With r²SCAN+rVV10, we obtain for CoCp2 adsorbed on bare MgO(100) (coverage 0.71 × 10¹⁴ cm⁻², molecular state) (remark: not checked against measurements) a ΔE_ads (negative means binding) of -0.57 eV.
Calculations on MoCl4 adsorbed on Mo(321) already carrying 12.6 NH adsorbates per square nanometre (supercell area of 1.11 nm²) with RPBE//rev-vdW-DF2 (remark: the same calculation in rev-vdW-DF2 missed its lab check on clean surfaces; it may split as it lands) yield a binding energy to the surface (negative if bound) of -2.72 eV.
With rev-vdW-DF2//r²SCAN+rVV10, we obtain for O3 adsorbed on hydroxylated α-Al2O3(0001), with 5.1 terminal OH and 5.1 bridging OH per nm² (coverage 0.73 per nm², intact) (remark: not checked against measurements; a bond of the surface opens) a ΔE_ads (negative means binding) of -0.39 eV.
With optB88-vdW//rev-vdW-DF2, we obtain for Al(CH3)Cl2 adsorbed on Al/Ru-terminated RuAl(110) (remark: the same calculation in rev-vdW-DF2 missed its lab check) a binding energy to the surface (negative if bound) of -2.11 eV and a formation energy ΔEf with respect to solid aluminum and gaseous CH4, HCl and H2 of -3.89 eV.
Calculations on Ti(NMe2)4 adsorbed on GaN(0001), with NH2 on three in four of the top Ga atoms and NH3 on the rest (coverage 0.95 × 10¹⁴ cm⁻², molecular state) with rev-vdW-DF2//r²SCAN+rVV10 (remark: not checked against measurements; the slab has an unscreened polarization field) yield a ΔE_ads (negative means binding) of -0.58 eV.
With optB88-vdW//rev-vdW-DF2, we obtain for N2H4 adsorbed on Ru(0001) already carrying 5.9 CH3 adsorbates per square nanometre (supercell area of 1.02 nm²) (remark: the same calculation in rev-vdW-DF2 missed its lab check on clean surfaces) a binding energy to the surface (negative if bound) of -1.35 eV and a change in E_ads with respect to the pristine surface (positive = less strongly bound) of 0.32 eV.
Calculations on adsorbed N2H4 on clean GaAs(110) (coverage 0.74 × 10¹⁴ cm⁻², molecular state) with HSE06-D3//r²SCAN+rVV10 (remark: the same calculation in r2SCAN+rVV10 missed its lab check) yield a ΔE_ads (negative means binding) of -1.46 eV.
With rev-vdW-DF2, we obtain for HBr adsorbed on bare WC(0001), ending in W (coverage 1.14 per nm², intact) (remark: the same calculation in r2SCAN+rVV10 missed its lab check; at best metastable, as a reacted form is lower in r2SCAN+rVV10) a ΔE_ads (negative means binding) of -0.47 eV.
Calculations on adsorbed CO on Si-terminated NbSi2(10-12) carrying 11.7 pre-adsorbed O per nm² (supercell area of 1.53 nm²) with optB88-vdW//rev-vdW-DF2 (remark: the same calculation in rev-vdW-DF2 missed its lab check on clean surfaces; the surface itself rearranges; the layer rearranges into a higher form than its reference, and a lower one may exist; the layer has a lower arrangement that the search missed; may include a further rebuilding of the surface) yield a binding energy to the surface (negative if bound) of -1.27 eV and a change in E_ads with respect to the pristine surface (positive = less strongly bound) of 0.10 eV.
With rev-vdW-DF2, we obtain for atomic I adsorbed on Si-terminated NiSi2(111) precovered with 7.8 Cl per nm² (1.15 nm² cell) (remark: this method missed its lab check on clean surfaces; the surface itself rearranges; the layer rearranges into a higher form than its reference, and a lower one may exist) a binding energy to the surface (negative if bound) of -1.03 eV and a change in E_ads with respect to the pristine surface (positive = less strongly bound) of 1.48 eV.
With optB88-vdW//rev-vdW-DF2, we obtain for Si2Cl6 adsorbed on Si-terminated IrSi(011) (axes b < a < c) with 7.6 Cl per nm² adsorbed beforehand (supercell area of 1.57 nm²) (remark: the same calculation in rev-vdW-DF2 missed its lab check on clean surfaces) a binding energy to the surface (negative if bound) of -0.61 eV and a change in E_ads with respect to the pristine surface (positive = less strongly bound) of 0.11 eV.
With r²SCAN+rVV10//rev-vdW-DF2, we obtain for HMe-amd adsorbed on Al/Cu-terminated θ-CuAl2(101) (HMe-amd: N,N'-dimethylacetamidine) (remark: the same calculation in rev-vdW-DF2 missed its lab check) a binding energy to the surface (negative if bound) of -1.78 eV and an energy of formation from CH4(g), NH3(g) and H2(g) of 3.37 eV.
Calculations on NH3 adsorbed on Ir(111) already carrying 2.9 PF3 adsorbates per square nanometre (supercell area of 1.03 nm²) with RPBE//rev-vdW-DF2 (remark: the same calculation in rev-vdW-DF2 missed its lab check on clean surfaces) yield a binding energy to the surface (negative if bound) of -0.75 eV and a change in E_ads with respect to the pristine surface (positive = less strongly bound) of -0.01 eV.
Calculations on W(NtBu)2(NMe2)2 adsorbed on fluorinated rutile SnO2(110), with 4.7 terminal F and 4.7 bridging F per nm² (coverage 0.58 × 10¹⁴ cm⁻², molecular state) with RPBE-D3//r²SCAN+rVV10 (remark: not checked against measurements; its spin isn't that in which it was relaxed; the gap nearly closes, so it's sensitive to the cell and method; depends on the slab's thickness) yield a ΔE_ads (negative means binding) of -2.17 eV.
With r²SCAN+rVV10, we obtain for PH3 adsorbed on bare NiO(100) (coverage 0.73 per nm², intact) (remark: not checked against measurements; no Hubbard U) a ΔE_ads (negative means binding) of -0.82 eV.
Calculations on cyclo-C(CH2)CHCHCHCH adsorbed on Rh(100) with optB88-vdW//rev-vdW-DF2 (remark: the same calculation in rev-vdW-DF2 missed its lab check) yield a binding energy to the surface (negative if bound) of -3.90 eV and a formation energy w.r.t. CH4(g) + H2(g) of 3.87 eV.